With DFT-PBEsol, we obtain for orthorhombic Ge1 O6 Sn2 Sr1 (Imm2, no. 44) a softest optical mode frequency at q = 0 (negative if unstable) of 68.31 1/cm, an orientationally averaged electronic relative permittivity ε$_r$,∞ of 5.221 and a static refractive index n(0) averaged over directions of 2.285.
With PET-MAD-S 1.6 (machine-learned potential), we obtain for Sc3Y2GaN6 (P3m1) a softest optical mode frequency at q = 0 (negative if unstable) of 110.0 1/cm.
With PET-OMat-S (machine-learned potential), we obtain for monoclinic scandium(III) sulfide (Sc$_2$S$_3$) (C2/m, no. 12) a softest optical mode frequency at q = 0 (negative if unstable) of 117.1 1/cm.
With DFT (r2SCAN), we obtain for monoclinic Ag1 Al1 Cd1 Te3 (Cm, no. 8) a softest optical mode frequency at q = 0 (negative if unstable) of 29.57 1/cm.